Simulation summary

We ran r2SCAN+rVV10 on Cs$_{3}$CoO$_{2}$ (Pnma) and found that its average atomic basin volume of cesium from Bader analysis is 34.5 Å³, its average atomic basin volume of cobalt from Bader analysis is 26.1 Å³ and its average atomic basin volume of oxygen from Bader analysis is 16.9 Å³.
We ran r2SCAN on Ba$_{4}$CaAg (P4/mmm) and found that its average atomic basin volume of barium from Bader analysis is 49.1 Å³, its average atomic basin volume of calcium from Bader analysis is 64.3 Å³ and its average atomic basin volume of silver from Bader analysis is 44.7 Å³.
We ran r2SCAN on Sc$_{5}$Co$_{2}$Sn (I4/mcm) and found that its average atomic basin volume of scandium from Bader analysis is 13.4 Å³, its average atomic basin volume of cobalt from Bader analysis is 26.2 Å³ and its average atomic basin volume of tin from Bader analysis is 44.2 Å³.
When La$_{5}$Ag (Cm) is calculated with r2SCAN, the average atomic basin volume of lanthanum from Bader analysis is 35.3 Å³ and the average atomic basin volume of silver from Bader analysis is 33.2 Å³.
When EuRh$_{3}$C (Pm$\bar{3}$m) is calculated with r2SCAN, the average atomic basin volume of europium from Bader analysis is 15.6 Å³, the average atomic basin volume of rhodium from Bader analysis is 16.5 Å³ and the average atomic basin volume of carbon from Bader analysis is 8.0 Å³.
We ran r2SCAN on BaFe$_{4}$As$_{12}$ (Im$\bar{3}$) and found that its average atomic basin volume of barium from Bader analysis is 21.3 Å³, its average atomic basin volume of iron from Bader analysis is 11.5 Å³ and its average atomic basin volume of arsenic from Bader analysis is 19.1 Å³.
We ran r2SCAN+U on MgCoMn$_{3}$O$_{8}$ (Cm) and found that its average atomic basin volume of magnesium from Bader analysis is 5.4 Å³, its average atomic basin volume of cobalt from Bader analysis is 9.1 Å³, its average atomic basin volume of manganese from Bader analysis is 6.8 Å³ and its average atomic basin volume of oxygen from Bader analysis is 13.2 Å³.
When Li$_{2}$NbO$_{3}$ (P$\bar{1}$) is calculated with r2SCAN, the average atomic basin volume of lithium from Bader analysis is 2.9 Å³, the average atomic basin volume of niobium from Bader analysis is 10.1 Å³ and the average atomic basin volume of oxygen from Bader analysis is 13.5 Å³.
We ran r2SCAN on Mn$_{3}$As (I4/mmm) and found that its average atomic basin volume of manganese from Bader analysis is 12.4 Å³ and its average atomic basin volume of arsenic from Bader analysis is 19.1 Å³.
When Sc$_{3}$MnCo$_{2}$ (P4/mmm) is calculated with r2SCAN, the average atomic basin volume of scandium from Bader analysis is 11.4 Å³, the average atomic basin volume of manganese from Bader analysis is 24.6 Å³ and the average atomic basin volume of cobalt from Bader analysis is 21.6 Å³.
When tetragonal Br2 Rb2 Se2 U1 (#139) is calculated with r2SCAN+rVV10, the average atomic basin volume of rubidium from Bader analysis is 30.3 Å³, the average atomic basin volume of uranium from Bader analysis is 20.4 Å³, the average atomic basin volume of selenium from Bader analysis is 37.3 Å³ and the average atomic basin volume of bromine from Bader analysis is 46.6 Å³.
We ran r2SCAN on Ba7Al3N2 (P2/m) and found that its average atomic basin volume of barium from Bader analysis is 31.2 Å³, its average atomic basin volume of aluminum from Bader analysis is 50.9 Å³ and its average atomic basin volume of nitrogen from Bader analysis is 19.8 Å³.
We ran r2SCAN on Li2CdUSe4 (P2/m) and found that its average atomic basin volume of lithium from Bader analysis is 4.1 Å³, its average atomic basin volume of cadmium from Bader analysis is 17.8 Å³, its average atomic basin volume of uranium from Bader analysis is 20.5 Å³ and its average atomic basin volume of selenium from Bader analysis is 34.1 Å³.
When K$_{2}$CeBiTe$_{4}$ (P2/m) is calculated with r2SCAN+rVV10, the average atomic basin volume of potassium from Bader analysis is 22.6 Å³, the average atomic basin volume of cerium from Bader analysis is 23.0 Å³, the average atomic basin volume of bismuth from Bader analysis is 26.9 Å³ and the average atomic basin volume of tellurium from Bader analysis is 50.4 Å³.
We ran r2SCAN on Y$_{2}$ScAl (P4mm) and found that its average atomic basin volume of yttrium from Bader analysis is 25.7 Å³, its average atomic basin volume of scandium from Bader analysis is 19.1 Å³ and its average atomic basin volume of aluminum from Bader analysis is 32.5 Å³.
When Fe$_{5}$Al$_{4}$Si (P4/mmm) is calculated with r2SCAN, the average atomic basin volume of iron from Bader analysis is 15.8 Å³, the average atomic basin volume of aluminum from Bader analysis is 8.0 Å³ and the average atomic basin volume of silicon from Bader analysis is 9.8 Å³.